First-principles data

Mn7Ba9O20 [C2/c] by r2SCAN meta-GGA => E_f -2.61 eV atom⁻¹
Nb2CuO6 [Pbcn] by r2SCAN+U => magnetic moment per atom 0.00 μB per atom
half-Heusler SnAuMg by r2SCAN, for the best-conducting or the mean polarisation => lowest plasmon energy (best-conducting or mean polarization) 2.16 eV
Tc3ReSc2(21-30) surface [P6_3/mmc] by r2SCAN meta-GGA => surface energy γ 2.48 J/m^2